Computed values

compound	space group	system	theory	remark	result
ordered Mg0.5Cd0.5O	No. 166	+0.8% biaxial strain in the (0001) plane	mTASK	-	theoretical minimum direct band gap 3.418 eV
Cs4OBrI	No. 107	-	optB88-vdW	doubtful	harmonic average of the effective mass of holes over crystal directions 1.020 mₑ